DFT results

formula, space group, case, theory, remark, result
CoPd2Si, Pnma, -, r2SCAN, -, heat of formation -0.34 eV per atom
Al3MnLi3O7, Cm, -, r2SCAN+U, -, spin-spiral energy gain over the lowest collinear state 0.0 meV per magnetic atom; canting angle from collinear alignment of the spin spiral's closest spins that rotate relative to each other 0.00 °; spin rotation per unit length along the spiral propagation direction 0 ° per nm
TiCoCu2S4, I-42m, -, r2SCAN, -, heat of formation -0.79 eV per atom
AgPtAuO2, C2/m, -, r2SCAN, -, heat of formation -0.36 eV per atom
BeB2O4, I4cm, -, r2SCAN, -, heat of formation -2.65 eV per atom
ScMnF7, Imma, -, r2SCAN+U, -, theoretical energy gap 2.53 eV
TaOI2Br, Cm, -, HSE06, -, theoretical lowest direct bandgap 2.00 eV
Ni4PdPt, P4/mmm, -, r2SCAN, -, heat of formation -0.04 eV per atom
bismuth zinc titanate (Bi2ZnTiO6), P2, -, r2SCAN+D4, -, theoretical lowest direct bandgap 3.64 eV
Fe9NiAgF30, P-1, (01-2) slab, r2SCAN+U, may be polar, γ_surf 0.75 J/m²
Mg2CaSe3, I4/mmm, (112) slab, r2SCAN+rVV10, -, γ_surf 0.62 J/m²
Sb3S4, P4/mmm, -, r2SCAN+rVV10, -, heat of formation -0.02 eV per atom
Re3OsO8, Immm, -, r2SCAN, -, rigidity modulus 123.2 GPa; Young's modulus of elasticity 326 GPa
Mn3CuLiSe4, P-43m, -, r2SCAN, -, atomic volume 21.9 Å³ per atom
Hg2GeBi4, R3m, -, r2SCAN+rVV10, -, heat of formation 0.07 eV per atom
Zn3CdAs2I2, C2, -, HSE06, -, theoretical energy gap 1.92 eV
FeMnO3, C2/m, -, r2SCAN+U, -, atomic volume 11.3 Å³ per atom
WBa2S5, P21/c, -, r2SCAN+rVV10, -, mass density 4.43 g/cc; energy above the lowest-energy combination of other phases 56 meV/atom; cohesive energy 5.06 eV per atom
zirconyl oxalate (ZrO(C2O4)), P4/nmm, -, r2SCAN+rVV10, -, heat of formation -1.89 eV per atom
Hf2GeO6, C2/c, -, r2SCAN, -, heat of formation -3.14 eV per atom
Cu3SiTe, I4/mmm, -, r2SCAN+rVV10, -, atomic volume 16.7 Å³ per atom
Zn3Sb2P4, P21, -, r2SCAN+rVV10, -, atomic volume 23.0 Å³ per atom
Al2BeGe2As4, P-4, -, r2SCAN+rVV10, -, atomic volume 21.4 Å³ per atom
TiNi2BaO6, P-1, -, r2SCAN+U, -, heat of formation -2.17 eV per atom
Mn4C3N, P-6m2, -, r2SCAN, -, rigidity modulus 248 GPa; Young's modulus of elasticity 611 GPa
Pt2PdMn, P4/mmm, (001) slab, r2SCAN, -, γ_surf 1.94 J/m²
orthorhombic CrVO4, Cmcm, -, r2SCAN+U, -, net magnetization 0.00 μ_B/atom
Mn3Ir2Al, Fd-3m, (100) surface, r2SCAN, -, γ_surf 1.91 J/m²
MoSe3, P212121, -, r2SCAN+rVV10, -, theoretical energy gap 1.31 eV
Cr2La3N6, I4/mmm, -, PBEsol, -, mass density 7.01 g/cc; energy above the lowest-energy combination of other phases 47 meV/atom; electronic density of states at the Fermi level N(EF) 0.40 per eV per atom
Li5CuSb2O8, P2, -, "a learned potential, on a structure that the potential relaxed and DFT didn't", -, "MLIP-relaxed volume (no DFT relaxation) 9.72 Å³ per atom; MLFF formation energy E_form of the MLFF-optimised structure without DFT re-optimisation -1.905 eV per atom; machine-learned force field energy above the hull of competing phases (MLFF-optimised geometry, not optimised by DFT) 48 meV/atom"
AlGaZnAs2S, P3m1, -, HSE06, -, net magnetization 0.00 μ_B/atom